RPBE ΔSCF on r²SCAN+rVV10 geometries predicts that a surface Ti atom (bonded to 5 N, and to 2 C of the adsorbate; 0.1 Å below the adsorbate-free surface's top heavy atom) beside intact adsorbed C2H4 on pristine TiN(100) (areal coverage of 0.86 per square nanometer) (remark: its lab check passed, but had no case like this; its calibration, in a metal, may not carry over) has a Ti 2p3/2 binding energy (referenced to the Fermi level, calibrated to one measured line) of 454.80 eV.

PBE0-D3(BJ)//ωB97X-D3(BJ) gives the gas-phase dissociative electron attachment e⁻ + Zr(vinyl)4 → Zr(vinyl)3⁻ (rearranged) + C2H3 (remark: not checked against measurements; a ground state's spin is unsure) a reaction threshold energy from thermochemistry at 0 K of 2.71 eV.

r²SCAN ΔSCF on r²SCAN+rVV10 geometries gives a surface Si atom (bonded to 3 Co and 3 Si, and to C of the adsorbate; level with the adsorbate-free surface's top heavy atom) beside reacted AlMe2Cl (split into CH3AlCl (on Co and Si) and CH3 (on Si)) on pristine CoSi2(111) terminated by a complete Si–Co–Si triple layer (areal coverage of 0.91 per square nanometer) (remark: its lab check passed, but had no case like this; other products may be lower) a Si 2p3/2 binding energy (referenced to the Fermi level, calibrated to one measured line) of 98.98 eV, a ΔEB(Si 2p3/2) relative to the substrate line of -0.41 eV, a Si 2p3/2 XPS shift due to initial-state effects, measured from the substrate's own peak of -0.41 eV and a Si 2p3/2 XPS shift due to final-state effects, measured from the substrate's own peak of 0.00 eV.

RPBE on rescaled r²SCAN geometries predicts that a free-standing 1.24 nm thick (110) film of CoSi (P213) (24 atomic layers, both faces Si-terminated and cut 0.58 Å above the next Co/Si layer, 300 K, current along [001]) (remark: not checked against measurements; functionals differ widely on its moments) has a Sharvin conductance per unit width with EF shifted by -0.2 eV of 4.01 G₀/nm, a Sharvin conductance per unit width with EF shifted by -0.1 eV of 4.48 G₀/nm, a Sharvin conductance per unit width with EF shifted by +0.1 eV of 3.64 G₀/nm and a Sharvin conductance per unit width with EF shifted by +0.2 eV of 3.76 G₀/nm.

transition-state theory on r²SCAN+rVV10 (no better than guessing on published processes) predicts that the initial uptake of (2,4-dimethylpentadienyl)(ethylcyclopentadienyl)ruthenium after the inhibitor butanal (100 Pa; a full layer wherever it stays) on bare TiN(100) versus amorphous SiO2 with 4.1 OH per nm² (precursor partial pressure 10 Pa) (remark: this method missed its lab check on sticking probabilities; first steps on ideal surfaces, not a film's selectivity; one patch of a glass that a learned potential made; the limits are for a further step that takes 1 s or no time; the slab has a lower form; this approach missed its lab check on selectivity; uptake on SiO2 is rough; uptake on TiN(100) may be too low) has a lower limit of log10 of the uptake rate on TiN(100) over that on SiO2 at 150 °C of -72.9 and a log10 of the TiN(100)/SiO2 uptake rate ratio, upper limit, at 150 °C of -65.1.

HSE06 on r²SCAN geometries gives an O atom (bonded to 1 In and 2 Ga; 3.58 Å from the defect) at an O vacancy holding two H (charge 0; as two H on metals; the missing O was bonded to 2 In and 2 Zn; nearest metals Zn at 1.8 Å, Zn at 2.0 Å, In at 2.2 Å, Ga at 3.4 Å and Ga at 3.5 Å) in a-InGaZnO4 model prepared by cooling at 270 K/ps (remark: such values missed their lab check; a learned potential made the glass; includes a lasting rearrangement of the glass) a ¹⁷O quadrupole coupling constant (C_Q) of 4.47 MHz.

r2SCAN predicts that an O atom (bonded to 2 In and 2 Ga at 1.85 to 2.38 Å) in amorphous In-Ga-O with In:Ga = 3:1 (quenched, defect-free, sample ID 4) (remark: such values missed their lab check; a learned potential made the glass) has a ¹⁷O quadrupole coupling constant (C_Q) of 3.09 MHz and a quadrupole asymmetry parameter η of 0.52.

CCSD(T)//ωB97X-D3(BJ) gives the Cl⁻ + CoFCl⁺ ion-pair channel of gas-phase CoFCl2 under electron impact (remark: not checked against measurements) a reaction threshold energy from thermochemistry at 0 K of 9.22 eV.

HSE06 predicts that monoclinic Hf0.25Zr0.75O2 (P21/c) alloyed with Ge at 3.12% of the metal sites (relaxed lattice parameters and positions (zero stress), one Zr24Hf7GeO64 SQS, no configurational averaging) has a mean static dielectric constant at fixed strain of 18.9, a smallest principal value of εr^S (static) of 16.1, an intermediate principal low-frequency dielectric constant at constant strain, ionic plus electronic of 19.3 and a largest principal static dielectric constant at fixed strain of 21.2.

r²SCAN+rVV10 gives a freestanding (-101)-oriented monoclinic HfO2 (P21/c) thin film with a thickness of 8 cation layers (3 HF adsorbed on each surface per 35 Å² cell) (remark: not checked against measurements; sensitive to the arrangement of H; the k-mesh can miss a band edge) a bulk-referenced electron affinity (average of the two surfaces) of 3.46 eV.

LDA gives the 8-formula-unit perovskite SrTiO3 cell containing 2 Nb in place of Ti and 1 vacant Sr site (most favorable arrangement found, cell and ions relaxed, space group P2, pseudo-cubic axes with a ≤ b ≤ c, monodomain fixed-strain response at 0 K) (remark: the same calculation in r2SCAN+rVV10 missed its lab check; the cell is polar, so this may be a frozen ferroelectric's response; omits the quantum motion that keeps real SrTiO3 non-polar) a smallest principal static dielectric constant εs,min of 70.8, a middle eigenvalue of the static dielectric tensor of 182 and a largest principal zero-frequency dielectric constant of 250.

PBEsol gives interstitial H in a Mo(110)/m-HfO2(010)/Mo(110) stack (in the electrode, 3.2 Å from interface 1, 9.4×10¹³ cm⁻²) (remark: one site in one model) a Bader charge of the H atom of -0.49 e.

PBE0-D3(BJ)//ωB97X-D3(BJ) gives gaseous CuCp(C2Me2) (name: (2-butyne)(cyclopentadienyl)copper) (remark: not checked against measurements; the ion is at best metastable; a dipole-bound anion wouldn't show in this basis) an adiabatic electron affinity EA_ad of 0.06 eV.

RPBE//rev-vdW-DF2 gives SiCl3N(CH3)2 adsorbed on the (10-12) facet of NbSi2 with Si as the terminating layer (remark: the same calculation in rev-vdW-DF2 missed its lab check) an adsorption energy E_ads (negative = bound) of 0.39 eV and a ΔE_form against gas-phase CH4, NH3, SiH4, HCl and H2 of 0.20 eV.

PBEsol + Boltzmann transport with a constant relaxation time predicts that orthorhombic PtSi (Pnma) (r2SCAN structure, axes b < a < c) (remark: the same calculation in r2SCAN missed its lab check on Hall coefficients for a constant mean free path; the lattice has imaginary phonons at 295 K in one or more functionals; the mean Hall coefficient's sign depends on the scattering that is assumed) has a normal Hall coefficient at 295 K (low field along a, negative for n-type conduction) of 2.29 ×10⁻¹⁰ m³/C, a weak-field ordinary Hall coefficient at 295 K with the magnetic field along the b axis of -3.64 ×10⁻¹⁰ m³/C, a low-field ordinary RH (295 K, H ∥ c) of 2.91 ×10⁻¹⁰ m³/C and an ordinary RH at 295 K (low-field limit, directional average, negative if electron-like) of 0.521 ×10⁻¹⁰ m³/C.

r²SCAN+rVV10 gives the reaction RuO4 → RuO4* (in which the surface's Si-N bond parts) at a full inhibitor layer of trichloro(propyl)silane (bound by Si(nPr)Cl3 + H* → SiC3H7Cl2* + HCl; 2.6 per nm²), less one molecule per cell, on non-crystalline Si3N4 with 4.3 surface NH2 and 4.3 surface NH per square nanometer (1.16 nm² of surface per supercell) (remark: not checked against measurements; a structure isn't fully relaxed; from a constrained structure, not a true saddle; its edge-sharing tetrahedra may be unusually reactive; its electronic state is in doubt; one patch of a glass that a learned potential made; the slab has a lower form) a transition-state energy referenced to the reactants at infinite separation of 2.93 eV, an activation barrier from the adsorbed state of 3.54 eV and a shift of the transition-state energy by the inhibitor, inhibited less uninhibited surface, each at its best site of 2.53 eV.

HSE06 (relaxed in HSE06) gives O-vacancy defect in a-In-Ga-Zn-O of metal composition In:Ga:Zn = 2:1:3 (atomic) (162-atom model no. 6, EF = E_CBM, chemical potential from ½O2) (remark: a learned potential made the glass; not checked against measurements) a formation energy at the most stable site in charge state +2 of 1.70 eV and a formation energy at the most stable site in charge state 0 of 2.53 eV.

RPBE//rev-vdW-DF2 gives SiCl3I adsorbed on the (111) facet of NiSi2 with Si as the terminating layer (remark: the same calculation in rev-vdW-DF2 missed its lab check) an adsorption energy E_ads (negative = bound) of 0.27 eV and a formation energy relative to HCl(g), SiH4(g), HI(g) and H2(g) of -2.35 eV.

r²SCAN+rVV10 gives one Ir atom on free-standing monolayer 1T-PtSe2 with two Se vacancies, one in each face and as close as they can be (where it lands, in a periodic sheet of 46 atoms) an absolute HOMO level on the vacuum scale, atom side of -5.45 eV and a LUMO energy referenced to vacuum at the atom-bearing face of -4.73 eV.

r2SCAN gives polar orthorhombic (Pca21) Hf0.5Zr0.5O2 with Y on 6.25% of the cation sites and compensating vacancies on 1.56% of the O sites (clamped to the polar phase's (111) plane at -3% biaxial strain, in its own lowest orientation, one quasi-random Hf15Zr15Y2O63 cell) (remark: not checked against measurements) an energy relative to the polar orthorhombic Pca2_1 film of -1.2 meV per formula unit.

r²SCAN + transition-state theory with a kT/h prefactor gives a regular In-O bond near the interface of amorphous HfO2 on amorphous InGaZn4O7 (0.7 Å into the amorphous InGaZn4O7 from interface 2, total charge 0, reaction: among the atoms of In-O + H2O, a step that breaks Zn-O, O-Hf, Hf-O, Hf-O and O-H and forms In-O, Zn-O, Hf-O and O-H) (remark: one path at one site in one model; a more direct path may be much lower; not checked against measurements) a log10 of the forward rate constant (s⁻¹) from the ZPE-corrected barrier at 125 °C of 7.6, a log10 of the forward rate constant (s⁻¹) from the ZPE-corrected barrier at 400 °C of 10.0, a base-10 logarithm of the reverse rate constant (s⁻¹) including zero-point energy at 125 °C of 7.6 and a base-10 logarithm of the reverse rate constant (s⁻¹) including zero-point energy at 400 °C of 10.0.

scalar-relativistic PBE0 gives an isolated pair of neutral Hg and Bi atoms (lowest electronic state found, relative to the separate atoms) (remark: not checked against measurements; lacks spin-orbit coupling, which matters here) an interaction energy at a separation of 2 Å of 6.129 eV, an interaction energy at a separation of 2.2 Å of 2.597 eV, an interaction energy at a separation of 2.4 Å of 1.172 eV, an interaction energy at a separation of 2.6 Å of 0.403 eV, an interaction energy at a separation of 2.8 Å of 0.066 eV and an interaction energy at a separation of 3 Å of -0.059 eV.

LC-ωPBE-D3(BJ)/SMD//B3LYP-D4 with no outer waters gives the reaction [In(H2O)6]³⁺ + C4H4NO2⁻ ⇌ [In(C4H4NO2)(H2O)5]²⁺ + H2O in aqueous solution (ligand, in any protonation state: succinimidate) (remark: the same calculation in ωB97M-V/SMD missed its lab check; the method's mean absolute error on like measurements is 8.8 log units) a log stability constant (log₁₀ K) at 25 °C of 16.6.

r²SCAN+rVV10 predicts that wurtzite AlN doped with 27.1% Sc on the cation sites ((0001) epitaxial film, biaxial strain of 0%, alloy modelled by one Al35Sc13N48 SQS, spatially uniform P reversal passing through hexagonal BN-like layers) (remark: not checked against measurements) has a ferroelectric switching barrier of 273.6 meV per formula unit and an end-point energy difference of the switching path (final minus initial) at fixed dopant arrangement of 3.0 meV per formula unit.